First-principles data

Compound  Case  Functional  Remark  Spin density integrated over the atom's Voronoi cell [electrons]
4H-silicon carbide  point defect Fe_Si, 4H polytype, charge -2, spin 2, on the hexagonal site of Si, about Cs symmetry, nucleus: Fe with 4 C at 2.04 to 2.05 Å, part of the defect and with the most spin  r2SCAN on HSE06 geometries  sensitive to the k-mesh  3.325